Computed values

| Crystal | Space group | System | Theory | Remark | Result |
|---|---|---|---|---|---|
| TiPdSi2 | P4/mmm, no. 123 | - | optB88-vdW | doubtful: it includes the strain energy of another functional's geometry | energy of formation -0.40 eV/atom |
| Pt2CuAl | P4/mmm, no. 123 | Si-for-Al substitution (Si_Al), 1 in 8 | r2SCAN+SOC | doubtful: it includes the strain energy of another functional's geometry | substitution energy 1.28 eV |
| Si3Ge2Sn | Pm | neutral Sn vacancy (next to 1 Ge and 3 Si), 24-atom cell | HSE | - | calculated gap between filled and empty levels 0.000 eV |
| La3BiS2(11-20) | P-3m1, no. 164 | 8.6 Å film | r²SCAN | - | work function 2.76 eV |